Computed values

r2SCAN + T-matrix run on zinc-blende GeSi, Br at the Ge position, ordered model, q = +1 (remark: not checked against measurements; rough, as its electronic state depends on the k-points; the real, disordered material conducts heat much less well; rough, as an atom is too loosely held to be harmonic) finished: lowest resonant phonon-scattering frequency (sharp or broad, from the scattering phase shifts) = 1.6 THz
RPBE//rev-vdW-DF2 run on SiH3SiHSiH3/Si-terminated Mo3Si(110) with an I precoverage of 5.9 nm⁻², surface cell area 1.35 nm² (remark: the same calculation in rev-vdW-DF2 missed its lab check on clean surfaces; an adsorbate has partly split) finished: formation energy (against SiH4(g) and H2(g)) = 2.19 eV, change in adsorption energy from the clean surface (positive if weaker) = 3.27 eV
harmonic transition-state theory on r2SCAN+rVV10//rev-vdW-DF2 run on the reaction NiCl2* → NiCl* + Cl* on Ni/Si-terminated NiSi(111) precovered with 6.9 Cl per nm², 1.16 nm² cell (remark: the same calculation in rev-vdW-DF2 missed its lab check on clean surfaces' barriers; the saddle has no imaginary mode on a rigid slab; the layer rearranges into a higher form than its reference, and a lower one may exist) finished: log10 of the reaction probability per collision from the gas (300 °C, if the layer doesn't block it) = 0.0
PBEsol run on tetragonal Ru2Al3 [I4/mmm, #139], random substitution of aluminum by ruthenium, 6.0 per 100 lattice sites, i.e. 10% of the Al sublattice, ferromagnetic initialization finished: density of states at the Fermi level = 0.46 states/(eV atom)
ωB97X-D3(BJ) run on transition state of the gas-phase silylation WH2Cp2 + Si2Cl6 → WH(SiCl3)Cp2 + SiHCl3, via the spin-singlet route finished: magnitude of the imaginary frequency = 137 cm-1, H-Si distance (additional bond between the two reactants) = 1.93 Å, H-Si Mayer bond order (additional bond between the two reactants) = 0.14, total Hirshfeld charge on the first reactant's atoms = 0.69 e
r2SCAN-D4//ωB97X-D3(BJ) run on the gas-phase ion-pair formation e⁻ + Co(MeCp)(chd) → Co(chd)⁺ + MeCp⁻ + e⁻, chd: 1,3-cyclohexadiene (remark: not checked against measurements) finished: thermochemical threshold energy at 0 K = 9.01 eV
PBEsol on HSE06 geometries run on monoclinic ZrO2 [P21/c], Fe on Zr's site, charge -2, spin 2, about C1 symmetry, nucleus: O with 2 Zr at 1.96 to 2.07 Å and 1 Fe at 2.09 Å, 2.09 Å from the atom with the most spin finished: isotropic ¹⁷O hyperfine coupling a = -11.5 MHz, axial ¹⁷O hyperfine coupling b (A∥ = a + 2b) = -2.08 MHz, quadrupole coupling eQVzz/h of ¹⁷O = 0.47 MHz, net spin on the atom (in its Voronoi cell) = 0.057 electrons
r2SCAN on HSE06 geometries run on MgO [Fm-3m], vanadium (V, which isn't a vacancy) on Mg's site, charge +2, spin 1/2, about D4h symmetry, nucleus: O with 6 Mg at 2.06 to 2.12 Å, 4.68 Å from the atom with the most spin, mean of 8 alike finished: quadrupole coupling eQVzz/h of ¹⁷O = -0.18 MHz, net spin on the atom (in its Voronoi cell) = 0.001 electrons
PBEsol run on intergranular diffusion of In along the Σ5 (210)[001] symmetrical tilt boundary in fcc Rh (remark: the same calculation in r2SCAN missed its lab check) finished: migration barrier of the pair of substitutional In and a vacancy on Rh sites (along [001]) = 2.00 eV, migration barrier of the pair of substitutional In and a vacancy on Rh sites (along [1-20]) = 2.34 eV, migration barrier of the In interstitial or interstitialcy (along [001]) = 1.67 eV, migration barrier of the In interstitial or interstitialcy (along [1-20]) = 2.26 eV
r2SCAN on r2SCAN+rVV10 geometries run on fluorinated monoclinic HfO2(-111), with 18.3 F per nm², C atom (bonded to 2 H and 2 C) of intact adsorbed EtCOOH, coverage 0.76 per nm² (remark: the surface is metastable, as it has a lower form; a bond of the surface opens) finished: Bader charge of C (ground state) = 0.05 e, Bader charge of C (with the core hole, counting its charge) = -1.07 e, adsorbate's gain of Bader electrons with the core hole (which overstates the charge transfer) = 0.10
harmonic transition-state theory on r2SCAN+rVV10//rev-vdW-DF2 run on SiH2I2* → SiHI2* + H* on Co/Si-terminated CoSi(100) with 0.6 iPr-dad per nm², 1.56 nm² cell, iPr-dad: 1,4-diisopropyl-1,4-diazabutadiene (remark: the same calculation in rev-vdW-DF2 missed its lab check on clean surfaces' barriers; an adsorbed state may be short-lived; it may split as it lands; the slab's lower magnetic state isn't used) finished: log10 of the forward rate constant in s⁻¹ (200 °C) = 11.0, log10 of the forward rate constant in s⁻¹ (300 °C) = 11.4, log10 of the forward rate constant in s⁻¹ (400 °C) = 11.7
r2SCAN run on excess oxygen atom in a-NbN, avg. over cells, site of lowest energy (remark: a most stable site has a host atom moved to another place, and a lower one may have been missed; a learned potential made the glass) finished: distance from O to the nearest host atom = 2.11 Å, coordination number of O = 4.3
r2SCAN+rVV10 on rev-vdW-DF2 geometries run on bare Ni(111), ordered monolayer of the carboxylic acid C13H10O2 (R-COOH → RCOO* + ½ H2, R = biphenyl-4-yl), 3.21 molecules per nm², 1 per cell (remark: not checked against measurements) finished: reaction energy per molecule (from the uncoated surface and the gas, negative if favourable) = -1.71 eV, work function of the uncoated surface = 5.01 eV
r2SCAN run on Ti2CN [I41/amd], Cd migration by the vacancy mechanism, an ordered alloy, on Ti's site, paired with a vacancy of Ti (remark: not checked against measurements) finished: solute-vacancy binding energy (positive if they attract) = 0.03 eV
r2SCAN+rVV10 with HSE06 band edges run on stibnite Sb2S3 [Pnma], interstitial Cu (remark: a lower state may be missing; less sure for a partly filled d or f shell) finished: transition level above valence band (+1/-1) = 1.39 eV, transition level below conduction band (+1/-1) = 0.43 eV, transition level above valence band (-1/-3) = 1.50 eV, transition level below conduction band (-1/-3) = 0.32 eV
r2SCAN run on (V_N + H) near the interface of polar-oriented GaN with overlying SiO2, in the GaN, 1.3 Å away from interface 1 with SiO2, gallium face (0001) (remark: one site in one model; the defect moves or rebonds away from this site; includes a wider rearrangement of the stack; its depth differs with its charge; not checked against measurements) finished: binding energy (positive if bound) relative to interstitial H 4.8 Å into the GaN (Fermi level at the CBM of GaN) = 2.98 eV
PBEsol on r2SCAN geometries run on amorphous Al2O3 sandwiched between W(110) electrodes with 6.2 additional O atoms/nm², interstitial O (1.4 Å outside the electrode's outer plane; nearest its centre are O at 0.0 Å, W at 2.1 Å and W at 2.1 Å) in a stack (remark: atoms' shifts narrowly missed their lab check; one small model of the interface; the stack has a lower, rebuilt form) finished: initial-state O 1s binding-energy shift caused by the defect (one atom 2.8 Å from the defect's centre, the higher in value of 2 sorts there) = -0.01 eV, initial-state O 1s binding-energy shift caused by the defect (one atom 2.9 Å from the defect's centre, the lower in value of 2 sorts there) = -0.24 eV, initial-state O 1s binding-energy shift caused by the defect (one atom 2.9 Å from the defect's centre, the higher in value of 2 sorts there) = -0.06 eV, initial-state O 1s binding-energy shift caused by the defect (one atom 3.0 Å from the defect's centre) = -0.24 eV, initial-state W 4f binding-energy shift caused by the defect (one atom 3.3 Å from the defect's centre) = -0.01 eV, initial-state Al 2p binding-energy shift caused by the defect (one atom 3.4 Å from the defect's centre, the lower in value of 2 sorts there) = -0.24 eV
PBE0-D3(BJ)/SMD//B3LYP-D4 run on oxidative attack of H2O2 on the Si–Ge bond of the Si(GeH3)(SiH3)(OH)–GeH3 cluster model of SiGe in water, stepwise oxidation mechanism, 3 additional explicit waters, etchant concentration 1 mol/L (remark: this method missed its lab check; in ωB97M-V/SMD it lies below a neighboring minimum, so is no barrier from that side) finished: Gibbs energy of the first transition state relative to the separated reactants (Si-O forms and H transfer, 25 °C) = 67.9 kJ/mol
r2SCAN+rVV10 with HSE06 band edges run on α-As2Se3, Cr in an interstitial position, μ_i = μ_i(pure element) for every species (remark: a lower state may be missing; not checked against measurements) finished: formation energy with Fermi level in mid gap = 0.08 eV, most stable charge with Fermi level in mid gap = 2 e
B2GP-PLYP-D3(BJ)//ωB97X-D3(BJ) run on the gas-phase dissociative ionization e⁻ + InCl2(hfac) → InCl(hfac) + Cl⁺ + 2 e⁻, hfac: hexafluoroacetylacetonato (remark: not checked against measurements) finished: thermochemical threshold energy at 0 K = 16.70 eV
HSE06-D3(BJ)//r2SCAN+rVV10 with a CCSD(T) cluster correction run on α-cristobalite SiO2(101) slab terminated by 4.9 single Si–OH groups per nm² of surface, etch step (*NH)SiF3 + H2O(g) → *NH2 + SiF3(OH)(g) (H2O breaking the last Si-N back bond), 1.63 nm² surface cell (remark: r2SCAN+rVV10 missed its lab check on barriers; the reference surface relaxed to a lower form) finished: transition-state energy (relative to the separated reactants) = 0.91 eV
r2SCAN+rVV10 run on layered hexagonal (held flat) GaN with Ca on 25% of the cation sites and Nb on 12.5% of the cation sites, stress-free, one quasi-random Ga30Ca12Nb6N48 cell (remark: the same calculation in HSE06 missed its lab check) finished: computed band gap (counting any defect levels) = 1.37 eV
G0W0@ωB97X-D3(BJ)//ωB97X-D3(BJ) run on gaseous SiMeBr, name: bromo(methyl)silicon (remark: not checked against measurements) finished: binding energy of occupied level 6 (counted from the highest, with levels of like energy grouped) = 22.8 eV, binding energy of occupied level 7 (counted from the highest, with levels of like energy grouped) = 24.1 eV
HSE06 ΔSCF on r2SCAN+rVV10 geometries run on amorphous InGaZnO4 with 6.9 OH per nm², Zr atom (in C7H11NZr; bonded to N and 5 C, and to 3 O of the surface) of the adsorbed product of the step O-H* + O-Zr(C5H5)(NMe2)2* → (O)2Zr(C5H5)(NMe2)* + HNMe2 (earlier: ZrCp(NMe2)3 binds at O-H and loses NMe2 as HNMe2), coverage 0.86 per nm² (remark: not checked against measurements; one small patch, and a learned potential made the glass; the surface is metastable, as it has a lower form; the product may have lower forms; less sure for a transition metal in a compound) finished: core-level Zr 3d5/2 binding-energy shift (relative to Zr bonded to 3 N and 5 C in gaseous ZrCp(NMe2)3) = 0.88 eV